DFT results

Rb2CdO2 [#60], neutral vacancy on the oxygen sublattice (V_O), under oxygen-rich conditions / r²SCAN / defect formation energy: 3.45 eV
anhydrite (CaSO4) [Cmcm], Mg on Ca's site, in the growth that favours it most / r²SCAN with HSE06 band edges / formation energy with Fermi level in mid gap: 0.73 eV
Mn4Co3 [#148], (3-2-12) surface, outermost layer Mn4Co3, subsurface Mn4Co3 / r²SCAN / tensile surface stress averaged over directions: -0.8 N/m
β-calcium tetraborate, (100) surface, outermost layer B, subsurface 2 O, from the bulk band edges / r²SCAN / electron affinity: 1.09 eV